Q: What does first-order quasi-harmonic phonons in HSE06 (with r2SCAN's k-mesh correction) give for MgF2 in Pbcn?
A: The proportion of the positive thermal expansion contribution cancelled by negative-Grüneisen phonons at 300 K in HSE06 is 0.00 %.

Q: What does first-order quasi-harmonic phonons in HSE06 (with r2SCAN's k-mesh correction) give for In2AsP in P-4m2?
A: The proportion of the positive thermal expansion contribution cancelled by negative-Grüneisen phonons at 300 K in HSE06 is 20 %.

Task: estimate the first-order quasi-harmonic phonons in HSE06 (with r2SCAN's k-mesh correction) result for YbBr2 in Pnnm.
Answer: proportion of the positive thermal expansion contribution cancelled by negative-Grüneisen phonons at 300 K in HSE06 8 %

Q: What does first-order quasi-harmonic phonons in HSE06 (with r2SCAN's k-mesh correction) give for CuZn2AlTe4 in I-42m?
A: The proportion of the positive thermal expansion contribution cancelled by negative-Grüneisen phonons at 300 K in HSE06 is 10 %.

Q: What does first-order quasi-harmonic phonons in HSE06 (with r2SCAN's k-mesh correction) give for ZnGaAlTe4 in I-4?
A: The proportion of the positive thermal expansion contribution cancelled by negative-Grüneisen phonons at 300 K in HSE06 is 2 %.